DFT results

Crystal & Symmetry & Case & Functional & Remark & Energy of substitution [eV] \\
\hline
In2BiSbTe4 & P2/m, monoclinic & P atom occupying a Te lattice site (next to 2 Bi, 3 In and 1 Sb), 1 in every 16 substituted & SevenNet-l3i5+D3(BJ) (machine-learned potential) & - & 0.26 \\
HfZr4TiN6 (hafnium zirconium titanium nitride) & P3m1, trigonal & Sn atom occupying a Zr lattice site (site 1 of 4), 1 in every 16 substituted & HSE06 & - & 6.90 \\
Ca4In2O (calcium indium oxide) & I4_1/amd, tetragonal & Sr atom occupying a Ca lattice site (13-fold site), 1 in every 16 substituted & PBEsol & - & 0.35 \\
Mg7Sb (magnesium antimonide) & P-6m2, hexagonal & Cd atom occupying a Mg lattice site (site 2 of 3), 1 in every 42 substituted & PBEsol & doubtful & -0.22 \\
Sr-Au-Al compound Sr2Au3Al6 & P31m, trigonal & La atom occupying a Sr lattice site, 1 in every 6 substituted & PET-OMat-S (machine-learned potential) & - & -0.60 \\
Hf2GaC (hafnium gallium carbide) & P6_3/mmc, hexagonal & In atom occupying a Ga lattice site, 1 in every 8 substituted & r²SCAN+SOC & doubtful: it includes the strain energy of another functional's geometry & 0.28 \\
Ca2Cu4AlGe3 & C222 & Fe substituting for Cu (site 2 of 3), 1 in 12 & HSE06 & - & 0.15 \\
Cd5Hg3S4Se4 & R3m, rhombohedral & As atom occupying a Se lattice site (site 2 of 4), 1 in every 12 substituted & r2SCAN & - & 1.41 \\